Simulation summary

formula & symmetry & case & method & remark & result \\
\hline
tetragonal AlMn$_{2}$ & I4/mmm & (101) face, film thickness 10.5 Å & GGA-PBEsol & doubtful & work function 4.25 eV \\
orthorhombic ZnCd$_{2}$S$_{2}$Te & Imm2 & - & GGA-PBEsol & - & mean electron effective mass 0.09 electron masses \\
trigonal Sn$_{3}$Pd$_{2}$Y$_{3}$ & P31m & point defect Cd$_{Pd}$, 1 of 6 replaced & HSE & - & substitution energy 1.79 eV \\
tetragonal Zn$_{2}$Pd$_{3}$Ti & P4/mmm & (110) face, film thickness 8.1 Å & r²SCAN & - & density of states within about 0.2 eV of the Fermi level 0.553 states/eV per atom; spin polarisation near the Fermi level 10.04 %; largest spin moment on one atom 1.044 μB \\
Hf6Re2WPt3 & Cmmm & - & SCAN & doubtful: it includes the strain energy of another functional's geometry & formation energy -0.87 eV per atom \\
tetragonal PtTa$_{4}$ & I4/m & (100) face, film thickness 10.6 Å & HSE & - & density of states within about 0.2 eV of the Fermi level 0.571 states/eV per atom \\
tetragonal CrBa$_{2}$O$_{3}$F & P4/nmm & (100) face, film thickness 3.9 Å & r²SCAN & - & surface energy 0.83 J/m² \\
tetragonal Cd$_{4}$Mg$_{4}$S$_{4}$TeSe$_{3}$ & I4/mmm & - & PET-MAD-S 1.6 (machine-learned potential) & - & volume 21.3 Å³ per atom \\